Computed values

| crystal | symmetry | functional | remark | result | experimental value |
|---|---|---|---|---|---|
| SrRhGeSi2 | I4mm | DFT-r2SCAN | - | cell length a 4.273 angstrom; lattice parameter c 10.26 angstrom; mass per unit volume 5.662 g/cm³; nearest-neighbor distance averaged over all atoms 2.561 angstrom | - |
| Ge4SnTe5 | R-3m | DFT-r2SCAN | - | V/N 27.7 A^3/atom | - |
| tetragonal HgNaS4Sb | I-4 | DFT-r2SCAN | - | cell length a 6.545 angstrom; lattice parameter c 9.638 angstrom; mass per unit volume 3.810 g/cm³; nearest-neighbor distance averaged over all atoms 2.441 angstrom | - |
| orthorhombic beryllium cadmium oxide BeCdO2 | Pmc2_1 | DFT-PBEsol | doubtful | static relative permittivity 11.3 | - |
| hexagonal zinc oxide ZnO | P6_3mc | DFT-PBEsol | doubtful | static relative permittivity 10.7 | ZnO (hexagonal, P63mc): static permittivity = 7.9 (300 K) |
| Sr3GeO | Imma | DFT-HSE06 | - | m_e* 0.13 m₀ | - |
| monoclinic vanadium tungsten sulfide VW2S4 | C2/m | DFT-HSE06 | - | heat of formation -0.87 eV/atom | - |
| hexagonal lanthanum platinum arsenide LaPtAs | P-6m2 | MACE-MPA-0 (machine-learned potential) | without LO-TO splitting | highest-frequency Γ mode without LO–TO splitting 172 cm^-1 | - |